DFT results

Crystal  Space group  Case  Method  Remark  Result
Ti2V2C3N  R-3m  -  r²SCAN  -  lattice constant a 2.978 Å; lattice constant c 29.15 Å
La$_2$Ni$_3$ZnSi$_4$  C222, No. 21  -  r²SCAN  -  lattice constant a 5.794 Å; lattice constant b 5.810 Å; lattice constant c 9.825 Å
TaNbW$_2$  F$\bar{4}$3m, No. 216  -  r²SCAN  -  lattice constant a 6.447 Å
HfPt$_3$Se$_5$Te$_3$  P3m1, No. 156  S dopant on a Te site (site 2 of 3), substituted fraction x = 1/9  r²SCAN+D3(BJ)  -  lattice constant a 3.806 Å; lattice constant c 22.46 Å; mean distance from the doped site to its 3 nearest neighbours 2.516 Å; change in volume per atom -0.250 %
wurtzite BN  -  Cl dopant on a N site, 2.78% Cl doping  r²SCAN  doubtful: the cell's symmetry or starting geometry may have kept it from a lower structure  lattice constant a 2.562 Å; lattice constant c 4.248 Å; mean distance from the doped site to its 4 nearest neighbours 1.852 Å; change in volume per atom 2.369 %
NaCaVO$_4$  Cmcm, No. 63  Zr dopant on a vanadium site, substituted fraction x = 1/4  r²SCAN  -  lattice constant a 5.931 Å; lattice constant b 9.444 Å; lattice constant c 7.149 Å; mean distance from the doped site to its 4 nearest neighbours 1.951 Å; change in volume per atom 3.340 %
CuIn4MnSe8  R3m  -  GGA-PBEsol  -  lattice constant a 7.831 Å; lattice constant c 19.00 Å
TlSe-type TlInTe$_2$  -  Sn dopant on an In site, 12.5% Sn doping  r²SCAN  -  lattice constant a 8.646 Å; lattice constant c 7.308 Å; mean distance from the doped site to its 4 nearest neighbours 2.916 Å; change in volume per atom 0.089 %